Calculated properties

crystal, space group, case, theory, remark, result
"F-covered 4H-SiC(11-20) (bare starting surface, 11.2 F nm⁻²)", -, surface unit cell of 1.07 nm², r2SCAN+rVV10, "a rebuilt layer, which a real surface needn't reach; from a provisional projection", "mean ICOHP for F-Si pairs where the added F binds to 1 Si -8.83 eV; mean ICOBI per F–Si bond, added F with 1 Si neighbours 0.67"
cubic Mo3Si, Pm-3n, Fe at an interstitial site (Fe_i), r2SCAN, -, "Bader charge on Fe -0.68 e; Fe site moment, m(Fe) 0 μB; relaxation volume 16.5 Å3; nearest Fe–Mo separation 2.17 Å; nearest Fe–Si separation 2.25 Å"
reaction Hf(NH2)Br* + H* → Hf(NH2)* + HBr* on the Hf/N-terminated HfN(100) surface, -, -, RPBE//rev-vdW-DF2, "freeing the products takes more than this barrier; the path's real top is probably higher; probably too high; only an estimate, as no saddle converged; a reactant or product has no intact minimum", barrier height from the separately adsorbed reactants 3.52 eV
two-step molybdenum thermal ALD on a Mo(111) substrate with a MoO2(acac)2–Si2H6 pulse sequence, -, "doses: 10 Pa for 2 s then 100 Pa for 10 s, with 5 s purges, acac: acetylacetonate", a mean-field microkinetic model on rev-vdW-DF2 (worse than guessing on published processes), "this model missed its lab check; the precursor already loosens a ligand as it lands; the model has no sink for the precursor's carbon, so any that stays limits growth; no growth of Mo, with solid C favoured; that may be false, as this functional puts deposition too far uphill", net areal density of Mo atoms added per cycle at 100 °C 0.00 atoms/nm²
the reaction AlH(CH3)2* → AlH(CH3)* + CH3* on Al/Ni-terminated NiAl(110) precovered with 5.3 CH3 per nm², -, 0.94 nm² cell, rev-vdW-DF2, this method missed its lab check on clean surfaces' barriers, "ETS − EIS, with the adsorbed reactant as initial state 0.55 eV; ETS − E(separately adsorbed products) 0.23 eV; TS energy vs. gas-phase reactant -1.41 eV; ΔEa,app (covered − clean), with gas-phase reference states -0.01 eV"
α-quartz SiO2, P3221, "N dopant on an O site adjacent to a Hf dopant on a Si site (N_O–Hf_Si), +1 charge state, S = 1, near-C1 symmetry", HSE06, -, spin population summed over all Hf atoms -0.02 electrons; spin population summed over all N atoms 1.84 electrons; spin population summed over all O atoms 0.16 electrons; spin population summed over all Si atoms 0.01 electrons
"Si0.5Ge0.5(100), with OH on each dimer's Si and H on its Ge, on alternate sides of the row", -, "reaction O-H* + Ti(NMe2)4 → O-Ti(NMe2)3* + HNMe2 (first ligand exchange), 1.22 nm² cell", rev-vdW-DF2//r2SCAN+rVV10, r2SCAN+rVV10 missed its lab check on barriers; one random arrangement of the alloy, "energy barrier measured from the adsorbed state 0.02 eV; saddle-point energy relative to the separated reactants -0.85 eV; reverse barrier from the adsorbed products 0.76 eV; max(Ej − Ei) over all states i and later states j of the reaction path, including the desorbed state 0.23 eV"
amorphous In-Zn oxide (In:Zn = 1:2), -, "Zn atom (bonded to 4 O; 2.59 Å from the defect) at interstitial H (charge +1; as a hydroxyl; nearest metals Zn at 2.3 Å, Zn at 2.4 Å, Zn at 2.6 Å, Zn at 2.6 Å and Zn at 2.6 Å)", r2SCAN, "not checked against measurements; a learned potential made the glass; without the cell's charged background, about 0.2 eV higher per unit of positive charge; with the core hole its sign may differ", "initial-state Zn 1s binding energy relative to the average for zinc in the defect-free film 0.44 eV; ΔEB(Zn 1s, initial state) with respect to the same site in the defect-free cell 0.13 eV"
Ir in place of one Al atom 4.7 Å below the Al-terminated θ-CuAl2(001) surface, -, -, rev-vdW-DF2, this method missed its lab check on pure metals, reaction energy ΔE for host + Ir(s) → Ir-substituted host + Al(s) -0.57 eV
hexagonal TaSi2, P6222, "C40 phase, pure shear stress on the (11-20) plane in the [0001] direction", RPBE, -, Cauchy shear stress at 1.4% shear strain 1.86 GPa; Cauchy shear stress at 3.5% shear strain 4.62 GPa; Cauchy shear stress at 7% shear strain 9.09 GPa; Cauchy shear stress at 10.5% shear strain 13.2 GPa; Cauchy shear stress at 14% shear strain 16.7 GPa; Cauchy shear stress at 17.5% shear strain 19.3 GPa
gas-phase dissociation SiPhF2 → SiF2 + Ph, -, -, CCSD(T)//ωB97X-D3(BJ), not checked against measurements, BDE(0 K) 2.18 eV
substitutional zirconium on an ruthenium site in a-Ru50Ta50, -, arithmetic mean over sites, RPBE on r2SCAN geometries, the same calculation in r2SCAN missed its lab check; a learned potential made the glass; some hops differ from the host atom's; only 1 site gave a value; sites were chosen for an easy hop of the host's atom, "vacancy-assisted diffusion activation energy measured from the Ru self-diffusion value (difference of migration barriers, less the binding to the vacancy) -1.01 eV"